Computed values

Magnesium at the scandium position (Mg_Sc) in scandium sesquiselenide (space group C2/m, #12) (2d position, fractional coordinates 0, 0.5, 0.5, optimal growth conditions for forming this defect) was studied in r²SCAN with HSE06 band edges, where its formation energy with the Fermi level at midgap equals 0.13 eV.
Within r²SCAN with HSE06 band edges, the erbium vacancy (V_Er) in KErO₂ (space group R3̄m, #166) (growth conditions most conducive to defect formation) is found to have a formation energy with the Fermi level at midgap of 1.04 eV.